Task: estimate the HSE06 hybrid DFT result for Ca2Au10AlGa in P-4m2.
Answer: electronic density of states near the Fermi level (within about 0.4 eV) 0.256 states/eV per atom